Ge4Se3S (space group P-1), Mo interstitial (Mo_i), chemically ordered alloy; r²SCAN+rVV10 (remark: this charge state isn't settled); nearest-neighbour Mo–S distance, charge state +2 2.39 angstrom; nearest-neighbour Mo–Ge distance, charge state 0 2.38 angstrom